formula  space group  theory  result
Fe2HBr8  C2/m  r2SCAN+U+rVV10  nearest neighbours (H–Br) 1.71 Å; nearest neighbours (Fe–Br) 2.29 Å
K2As3  Fmmm  r2SCAN+rVV10  nearest neighbours (As–As) 2.39 Å; nearest neighbours (K–As) 3.45 Å
KCr2Se4  P2/m  r2SCAN+rVV10  nearest neighbours (Cr–Se) 2.50 Å; nearest neighbours (K–Se) 3.26 Å
La6P2Te3Se  C2/m  r2SCAN+rVV10  nearest neighbours (La–P) 2.93 Å; nearest neighbours (La–Se) 3.05 Å; nearest neighbours (La–Te) 3.22 Å
Mg3Zn2In  Cmmm  r2SCAN  nearest neighbours (Mg–Zn) 2.83 Å; nearest neighbours (Mg–In) 2.93 Å
BaAl2Se4  I422  r2SCAN+rVV10  nearest neighbours (Al–Se) 2.40 Å; nearest neighbours (Ba–Se) 3.39 Å
NiVSbO6  P-31c  r2SCAN+U  nearest neighbours (V–O) 1.88 Å; nearest neighbours (Sb–O) 1.98 Å; nearest neighbours (Ni–O) 2.12 Å
Ba6In2NF  Fm-3m  r2SCAN+rVV10  nearest neighbours (Ba–N) 2.68 Å; nearest neighbours (Ba–F) 2.86 Å; nearest neighbours (Ba–In) 3.92 Å
AgBr2Cl  Cm  r2SCAN+rVV10  nearest neighbours (Br–Br) 2.46 Å; nearest neighbours (Br–Cl) 2.59 Å; nearest neighbours (Ag–Cl) 2.64 Å
Ni2SnGe  P-6m2  r2SCAN  nearest neighbours (Ni–Ni) 2.37 Å; nearest neighbours (Ni–Ge) 2.48 Å; nearest neighbours (Ni–Sn) 2.54 Å
Y3Ag2Au  P-3m1  r2SCAN  nearest neighbours (Y–Ag) 3.08 Å; nearest neighbours (Y–Au) 3.11 Å
HfZr2TiN  P4/mmm  r2SCAN  nearest neighbours (Hf–N) 2.20 Å; nearest neighbours (Zr–N) 2.27 Å; nearest neighbours (Zr–Ti) 3.16 Å
PtAgAu2  Cmmm  r2SCAN  nearest neighbours (Ag–Au) 2.85 Å; nearest neighbours (Pt–Au) 2.85 Å
Na3BaCa2BiSb2  Amm2  r2SCAN+rVV10  nearest neighbours (Na–Bi) 3.05 Å; nearest neighbours (Na–Sb) 3.07 Å; nearest neighbours (Ca–Bi) 3.38 Å; nearest neighbours (Na–Ba) 3.54 Å
Mn4AuSiC2  P-6m2  r2SCAN  nearest neighbours (Mn–C) 1.97 Å; nearest neighbours (Mn–Si) 2.52 Å; nearest neighbours (Mn–Au) 2.78 Å
C14H10FNO2  P-1  r2SCAN+rVV10  nearest neighbours (H–N) 1.02 Å; nearest neighbours (C–H) 1.08 Å; nearest neighbours (C–O) 1.22 Å; nearest neighbours (C–F) 1.36 Å; nearest neighbours (C–C) 1.37 Å; nearest neighbours (C–N) 1.38 Å